DFT results

CoCaF5 (C2/m, No. 12), (001) in-plane biaxial strain of -3%, no out-of-plane cell relaxation by DFT-r2SCAN (remark: doubtful: a control may not isolate what it is meant to, or may not be quite as described) -> mean biaxial stress (tension positive) -8.110 GPa
Ga4Au3NiCa2 (P-4m2, No. 115), biaxial ε∥ = +3.6%, (100) plane by HISS -> mean biaxial stress (tension positive) 2.795 GPa
baddeleyite-type HfO2, biaxial ε∥ = -2.25%, (001) plane by DFT-PBEsol -> mean biaxial stress (tension positive) -10.30 GPa
Cu4SrBa3O8 (Cm, No. 8), (010) in-plane biaxial strain of +3%, no out-of-plane cell relaxation by DFT-PBEsol -> mean biaxial stress (tension positive) 5.578 GPa
Cr2Ba3O8 (R-3m, No. 166), biaxial ε∥ = +1.5%, (10-10) plane by DFT-r2SCAN -> mean biaxial stress (tension positive) 1.705 GPa
NaSbS2 (C2/m, No. 12), (001) in-plane biaxial strain of +3%, no out-of-plane cell relaxation by DFT-PBEsol -> mean biaxial stress (tension positive) 2.802 GPa
Zn6Fe (Fm-3m, No. 225), (111) in-plane biaxial strain of +3%, no out-of-plane cell relaxation by DFT-PBEsol -> mean biaxial stress (tension positive) 6.432 GPa
Ni2Fe3Mn2 (I4mm, No. 107), biaxial ε∥ = -2%, (110) plane by DFT-PBEsol (remark: doubtful) -> mean biaxial stress (tension positive) -5.631 GPa
Heusler InPd2Mn, (001) in-plane biaxial strain of +3%, no out-of-plane cell relaxation by DFT-r2SCAN -> mean biaxial stress (tension positive) 7.134 GPa
Ge6SnSi3C6 (Pm, No. 6), biaxial ε∥ = +2%, (001) plane by DFT-PBEsol -> mean biaxial stress (tension positive) 6.536 GPa
ζ′-SnAu5, biaxial ε∥ = -3%, (0001) plane by DFT-r2SCAN -> mean biaxial stress (tension positive) -5.637 GPa
PbPd5As (P4/mmm, No. 123), biaxial ε∥ = -1.6%, (001) plane by DFT-PBEsol -> mean biaxial stress (tension positive) -3.700 GPa